Calculated properties

Crystal, Space group, System, Theory, Remark, Effective mass of electrons [m_e]
NaH₂AlCO₅, "Imma, No. 74", +2% uniaxial strain along [001], PBEsol, doubtful, 1.53
potassium tantalum niobium oxide (K₂TaNbO₆), "Fm-3m, No. 225", -, LDA, -, 0.38